First-principles data

Q: What does r²SCAN with HSE06 band edges give for a F interstitial in rhombohedral barium titanate (R3m) (at the chemical-potential limit giving the lowest formation energy, Δμ(F) = -3.37 eV (elemental reference)) (remark: a lower state may be missing; the guest may have taken a host atom's site; not checked against measurements)?
A: The formation energy with Fermi level at valence band top (charge +2) is -0.01 eV.

Q: What does scalar-relativistic CCSD(T) give for an isolated pair of neutral Kr and Cd atoms (lowest electronic state found, relative to the separate atoms) (remark: not checked against measurements)?
A: The interaction energy (2.8 Å apart) is 0.526 eV, the interaction energy (3 Å apart) is 0.293 eV, the interaction energy (3.25 Å apart) is 0.133 eV and the interaction energy (3.5 Å apart) is 0.052 eV.

Q: What does LAK on r²SCAN geometries give for an O atom (bonded to 2 Ga and 1 Zn; 2.99 Å from the defect) at an O vacancy holding two H (charge 0; as two H on metals; the missing O was bonded to 1 In, 1 Ga and 1 Zn; nearest metals Zn at 2.1 Å, In at 2.1 Å, Zn at 2.7 Å, Ga at 3.0 Å and Ga at 3.1 Å) in a-InGaZnO$_{4}$ model prepared by cooling at 3 K/ps (remark: such values missed their lab check; a learned potential made the glass)?
A: The quadrupole coupling C_Q of ¹⁷O is -4.83 MHz.

Task: estimate the rev-vdW-DF2 result for SiBr$_{2}$Cl$_{2}$ on Si-terminated Mo$_{5}$Si$_{3}$(110).
Answer: zero-point energy change on adsorption 0.02 eV, net Bader charge on the adsorbate -0.05 e, work function change on adsorption (one adsorbate per 1.01 nm²) -0.11 eV and highest harmonic wavenumber of the adsorbate 578 cm-1

Q: What does ωB97M-V//ωB97X-D3(BJ) give for the gas-phase ion-pair formation e⁻ + Co(CO)2(NO)(CNMe) → Co(CO)2(NO)⁺ + CNMe⁻ (as loosely held pieces) + e⁻ (CNMe: methyl isocyanide) (remark: not checked against measurements; far from the other functionals; spin-contaminated)?
A: The thermochemical threshold energy at 0 K is 8.89 eV.

Task: estimate the rev-vdW-DF2//r²SCAN+rVV10 result for initially bare bixbyite In2O3(111), after adsorbing 5.1 HF per nm² (1.78 nm² cell) (remark: a rebuilt layer, which a real surface needn't reach).
Answer: shift of the vacuum level from the unmodified surface (against the potential deep in the slab) 0.07 eV

Q: What does RPBE//rev-vdW-DF2 give for conversion of the ring species cyclo[C(CH$_{2}$)CHCHCHCHCH]* to cyclo[C(CH)CHCHCHCHCH]* with release of H* onto Mo(110)?
A: The activation barrier from the adsorbed reactant is 0.88 eV.

Q: What does TASK give for an interstitial H defect in the near-interface region of a HfO$_{2}$/SiO$_{2}$/Si$_{0.75}$Ge$_{0.25}$(001) stack with the Si$_{0.75}$Ge$_{0.25}$ strained to match Si (0.7 Å into the amorphous SiO2 from interface 4, the lower (001) face of Si0.75Ge0.25 against SiO2, bonded to 1 O at charge +1, bonded to 1 Si at charge -1) (remark: one site in one model; one charge is only metastable; the defect moves or rebonds away from this site; not converged with the cell's size; its depth differs with its charge; the same calculation in HSE06 missed its lab check)?
A: The transition level above valence band of Si0.75Ge0.25 (0/-1) is -1.09 eV.

Task: estimate the binary-encounter-Bethe (BEB) theory on Hartree-Fock orbitals with an ωB97M-V threshold result for gaseous SiH2(CF3) (name: dihydrido(trifluoromethyl)silicon) (remark: not checked against measurements).
Answer: electron-impact ionization rate coefficient (Maxwellian electrons, kT = 2 eV) 1.4e-16 m³/s, electron-impact ionization rate coefficient (Maxwellian electrons, kT = 3 eV) 1.1e-15 m³/s, electron-impact ionization rate coefficient (Maxwellian electrons, kT = 5 eV) 7.2e-15 m³/s and electron-impact ionization rate coefficient (Maxwellian electrons, kT = 10 eV) 4.2e-14 m³/s

Task: estimate the scalar-relativistic r²SCAN result for an isolated neutral Be–K atom pair (lowest-lying state found, unrestricted orbitals).
Answer: net number of unpaired spins (2.2 Å apart) 1, net number of unpaired spins (2.4 Å apart) 1, net number of unpaired spins (2.6 Å apart) 1, net number of unpaired spins (2.8 Å apart) 1 and net number of unpaired spins (3 Å apart) 1

Q: What does HSE06 on r²SCAN geometries give for an O atom (bonded to 3 In and 1 Zn; 3.59 Å from the defect) at interstitial H (charge +1; as a hydroxyl; nearest metals In at 2.4 Å, In at 2.5 Å, In at 2.6 Å, In at 2.8 Å and In at 3.3 Å) in a-In-Zn-O (cation ratio In:Zn = 5:1) (remark: such values missed their lab check; a learned potential made the glass)?
A: The quadrupole coupling C_Q of ¹⁷O is 1.92 MHz.

Task: estimate the r2SCAN meta-GGA result for polar orthorhombic (Pca21) HfO$_{2}$ with Sn on 6.25% of the cation sites ((001) film, in-plane biaxial strain +2%, a single quasi-random Hf$_{30}$Sn$_{2}$O$_{64}$ configuration) (remark: not checked against measurements).
Answer: mean static permittivity (at fixed strain) 24.3, static permittivity normal to the film (at fixed strain) 25.5, mean optical permittivity 4.67, static permittivity along the long axis a (at fixed strain) 19.3, static permittivity along b (at fixed strain) 28.1 and static permittivity along the polar axis c (at fixed strain) 25.5

Q: What does RPBE on r²SCAN geometries give for In on Si's site in WSi2 (I4/mmm) (remark: not checked against measurements; may not be converged with the cell's size)?
A: The solution energy (against bulk In and bulk Si) is 2.45 eV.

Q: What does r²SCAN ΔSCF on r²SCAN+rVV10 geometries give for a C atom (bonded to 3 H and C; 3.6 Å above the adsorbate-free surface's top heavy atom) of intact adsorbed AlEt3 on clean NiSi(010) surface (indexed in Pnma with b as the shortest axis) (coverage = 0.89/nm2) (remark: its lab check passed, but had no case like this; the thin slab distorts; the surface is metastable, as it has a lower form; at best metastable, as a reacted form is lower)?
A: The core-level C 1s binding energy (from the Fermi level, calibrated to one measured line) is 284.17 eV.

Q: What does PBEsol + Landauer transport give for the Σ83 (119)[1-10] symmetric tilt grain boundary in fcc Au (remark: the same calculation in r2SCAN missed its lab check; may include another fault beside the boundary; a lower structure may exist; may depend on the cell's size)?
A: The specific resistance is 0.152 fΩ m², the mean electron reflection probability is 11.7 % and the Landauer conductance per area is 0.7708 ×10¹⁵ S/m².

Q: What does r²SCAN on r²SCAN+rVV10 geometries give for a C atom (in C8H25HfN4; bonded to 3 H and N; C-N 1.45 Å; one of 6 alike) of reacted Hf(NMe2)4 (turned into C8H25HfN4 (with H from the slab, on Hf and O)) on surface-hydroxylated m-HfO$_{2}$(001) (7.6 OH_br/nm²) (coverage = 0.95/nm2) (remark: other products may be lower)?
A: The Bader charge of C (ground state) is 0.40 e, the Bader charge of C (with the core hole, counting its charge) is -0.74 e, the adsorbate's gain of Bader electrons with the core hole (which overstates the charge transfer) is 0.14 and the range of the initial-state C 1s shifts over the like atoms (highest less lowest) is 0.40 eV.